Simulation summary

According to PBEsol, Mn₃Cu₃ZnAl₅ (P4mm) (uniaxial [100] strain of +1.6%, laterally clamped) has a mean distance to the nearest neighbour of 2.567 Å, a shortest distance from Mn to its first shell of neighbours of 2.555 Å and a longest distance from Mn to its first shell of neighbours of 2.819 Å.
At the PBEsol level, Y2InN3 (P-3m1) (on the lattice of Sc2InN3) shows a mean distance to the nearest neighbour of 2.257 Å and a mean distance from the Y site to its 6 nearest neighbours of 2.281 Å.
At the PBE level, a sheet of Sb2Te3 (+2% biaxial strain in its plane) shows a mean distance to the nearest neighbour of 3.073 Å, a height between the outermost atoms of 7.270 Å, a shortest distance from Sb to its first shell of neighbours of 3.038 Å and a longest distance from Sb to its first shell of neighbours of 3.210 Å.
According to LDA, a freestanding sheet of titanium(IV) selenide (TiSe₂) (at the lattice parameters of TiS₂) has a mean distance to the nearest neighbour of 2.494 Å, a height between the outermost atoms of 3.193 Å and a mean distance from the Se site to its 3 nearest neighbours of 2.494 Å.
According to PBEsol, In2Si2O7 (C2/m) (on the lattice of In2Ge2O7) has a mean distance to the nearest neighbour of 1.758 Å and a mean distance from the Si site to its 4 nearest neighbours of 1.664 Å.
At the PBE level, Li₂CdNb₂O₇ (I4/mmm) (at the lattice parameters of Li₂SrNb₂O₇) shows a mean distance to the nearest neighbour of 2.043 Å and a mean distance from the Cd site to its 12 nearest neighbours of 2.761 Å.
At the PBE level, BaCaRu₂O₆ (P4/mmm) (at the lattice parameters of BaPbRu₂O₆) shows a mean distance to the nearest neighbour of 2.154 Å and a mean distance from the Ca site to its 12 nearest neighbours of 2.776 Å.
According to PBEsol, In2GaAlAs4 (Cm) (on the lattice of In2GaAlP4) has a mean distance to the nearest neighbour of 2.409 Å and a mean distance from the As site to its 4 nearest neighbours of 2.456 Å.
At the PBE+D3(BJ) level, NbMoS2Se2 (P3m1) (-3.6% biaxial strain in the (0001) plane, other dimensions held) shows a mean distance to the nearest neighbour of 2.450 Å, a shortest distance from Se to its first shell of neighbours of 2.517 Å and a longest distance from Se to its first shell of neighbours of 2.563 Å.
According to PBE, Cs₂Au₂Br₅Cl (Fmm2) (biaxially strained by +3% in the (001) plane, cell otherwise fixed) has a mean distance to the nearest neighbour of 2.762 Å, a shortest distance from Cs to its first shell of neighbours of 4.045 Å and a longest distance from Cs to its first shell of neighbours of 4.187 Å.
At the r2SCAN level, Ag₆AsPS₆ (R3) (uniaxial [0001] strain of +2.4%, laterally clamped) shows a mean distance to the nearest neighbour of 2.311 Å, a shortest distance from As to its first shell of neighbours of 2.285 Å and a longest distance from As to its first shell of neighbours of 2.285 Å.
At the PBEsol level, ZnSnO3 (R32) (+2% biaxial strain in the (0001) plane, other dimensions held) shows a mean distance to the nearest neighbour of 2.060 Å, a shortest distance from Sn to its first shell of neighbours of 2.062 Å and a longest distance from Sn to its first shell of neighbours of 2.163 Å.